First-principles data

formula, symmetry, theory, absorption of a small sphere in water (400 to 700 nm) [μm²/μm³], absorption of a small sphere in water (700 to 1350 nm) [μm²/μm³]
La2Ag4Zn3, Fmmm, r2SCAN meta-GGA, 23, 4.8